First-principles data

Task: estimate the PBEsol result for rhombohedral lanthanum rhodium telluride La2RhTe (R-3m, rhombohedral) (remark: without LO-TO splitting).
Answer: top optical phonon 144 cm-1